Calculated properties

Formula & Space group & Theory & Result \\
\hline
Br6 Hg2 Rb2 U1 & #12 & r2SCAN+rVV10 & ⟨q$_{Bader}$⟩(Rb) 0.86 e; ⟨q$_{Bader}$⟩(Hg) -0.01 e; ⟨q$_{Bader}$⟩(U) 2.21 e; ⟨q$_{Bader}$⟩(Br) -0.65 e \\
Ti3PdPt2ZnIn2 & Amm2 & r2SCAN & elastic shear modulus 61.3 GPa; elastic modulus 161 GPa; lateral contraction ratio ν 0.32; mass density 10.4 g/cm3; bulk modulus (K) 144 GPa; A^U 0.27 \\